Calculated properties

[DFT-LDA] SrMgAu2Ge2 [P-3m1], (11-20) surface plane, 11.1 Å slab: WF = 4.11 eV
[DFT (PBEsol)] RhAl8 [I4/mmm], (001) surface plane, 7.9 Å slab: WF = 4.40 eV
[DFT (r2SCAN)] Pd5Ni [P4/mmm], (110) surface plane, 3.8 Å slab: WF = 5.01 eV
[DFT (r2SCAN)] Ti5Co4Cu [P4/mmm], (110) surface plane, 4.1 Å slab (remark: doubtful): WF = 4.11 eV